Computed values

Compound, Space group, System, Method, Remark, Result
polar orthorhombic (Pca21) HfO2 with La on 9.38% of the cation sites and V on 9.38% of the cation sites, -, "stress-free, one quasi-random Hf26La3V3O64 cell", GGA-PBEsol, the polar phase is strongly distorted, "εr^S (static, mean) 30.7; static relative permittivity εr along the long axis a at constant strain 24.2; εb at fixed strain (static) 31.5; εcc(0) at fixed strain, c being the polar axis 36.3"
*CH₃O → *HCHO + *H on the Hf/N-terminated HfN(100) facet, -, -, rev-vdW-DF2, not checked against measurements, ΔE_rxn (species adsorbed separately) 0.35 eV
bare TiN(100), -, "ordered monolayer of the thiol C11H22S (R-SH → RS* + ½ H2, R = undec-10-enyl), 3.74 molecules per nm², 1 per cell", optB88-vdW on rev-vdW-DF2 geometries, not checked against measurements, energy of reaction per attached molecule starting from the unfunctionalised substrate and the gas (negative if downhill) -2.38 eV
Ru, No. 194, "in shear on (10-11) along [-12-10], other stresses relaxed", r²SCAN, -, bond length d of the most stretched Ru–Ru pair at a shear strain of 0% 2.704 Å; bond length d of the most stretched Ru–Ru pair at a shear strain of 1.4% 2.719 Å; bond length d of the most stretched Ru–Ru pair at a shear strain of 3.5% 2.743 Å; bond length d of the most stretched Ru–Ru pair at a shear strain of 7% 2.786 Å; bond length d of the most stretched Ru–Ru pair at a shear strain of 10.5% 2.834 Å
wurtzite AlN, P63mc, "Ti on Al's site next to Zr on Al's site, in its lowest form at each charge", HSE, the spin is unsure; not checked against measurements, (0/-1) thermodynamic transition level above the valence band edge 4.70 eV; pressure coefficient of the (0/-1) transition level relative to the valence band maximum 8 meV/GPa; ∂(E_CBM − ε(0/-1))/∂P 36 meV/GPa
reaction Ti(N(CH3)2)2Cl2* + H* → Ti(N(CH3)2)Cl2* + HN(CH3)2* on Al-terminated γ-TiAl(110) precovered with 6.6 H per nm², -, 1.37 nm² cell, harmonic transition-state theory on optB88-vdW//rev-vdW-DF2, "the same calculation in rev-vdW-DF2 missed its lab check on clean surfaces' barriers; the layer rearranges into a lower form than its reference; the layer has a lower arrangement that the search missed; the barrier may be too low, as DFT didn't follow the whole path; DFT didn't follow the whole path; may be too fast, as any rise to the separated fragments isn't counted", log10 of the forward reaction rate per site in s⁻¹ at unit coverages and 200 °C -6.7; log10 of the forward reaction rate per site in s⁻¹ at unit coverages and 300 °C -3.1; log10 of the forward reaction rate per site in s⁻¹ at unit coverages and 400 °C -0.6
Ta2AlC, P63/mmc, "Bi migration by the vacancy mechanism, on Al's site, paired with a vacancy of Al", RPBE on r2SCAN geometries, not checked against measurements; activation energies built on it missed their lab check, "migration barrier within the (001) plane 0.68 eV; highest transition-state energy among the impurity hops, referenced to the ground-state impurity–vacancy complex 0.45 eV"
Ta, Im-3m, N migration by the interstitial mechanism, r²SCAN, this method missed its lab check on diffusivities, migration energy for three-dimensional diffusion excluding zero-point energy 1.51 eV; ZPE-corrected migration barrier for 3D diffusion 1.48 eV
wurtzite GaN, -, "Al on the Ga site paired with Mn on the Ga site (Al_Ga–Mn_Ga), charge -1, spin 5/2, about C1 symmetry, nucleus: Ga with 4 N at 1.91 to 1.96 Å, 3.19 Å from the atom with the most spin", PBEsol on HSE06 geometries, the isotropic part lacks core polarization, A_iso(⁶⁹Ga) 11.9 MHz; axial hyperfine coupling constant b of ⁶⁹Ga (with A∥ = a + 2b) 0.63 MHz
HfZrO4, Pc, "Sr on Hf's site, polar orthorhombic phase, Hf and Zr in alternate (001) planes, charge -1, spin 1/2, about C1 symmetry, nucleus: Zr with 7 O at 2.03 to 2.29 Å, 4.01 Å from the atom with the most spin", DD-PBE0 on HSE06 geometries, this charge is never the stable one; the isotropic part lacks core polarization, axial hyperfine parameter b of ⁹¹Zr (defined by A∥ = a + 2b) -5.38 MHz
AuAl₂, No. 225, "B in an interstitial position (Bᵢ), another low site, B next to 1 Au and 4 Al, 1.40 Å from the nearest ideal Au site", PBEsol on rescaled r2SCAN geometries, "not checked against measurements; the lowest interstitial has a host atom off its site, which may take a high barrier to reach", "energy above the r2SCAN most stable configuration, 8-fold Al-coordinated B with host Au shifted from its lattice positions, ZPE not included 0.39 eV"
"H adatom on the Si-terminated (011) facet of RhSi in the MnP structure type, with lattice parameters b < a < c and 20.2 Rh atoms per nm² preadsorbed", -, 1.58 nm² cell, RPBE//rev-vdW-DF2, the same calculation in rev-vdW-DF2 missed its lab check on clean surfaces, ΔEf (vs. H₂(g)) -0.39 eV; change in E_ads with respect to the pristine surface (positive = less strongly bound) -0.17 eV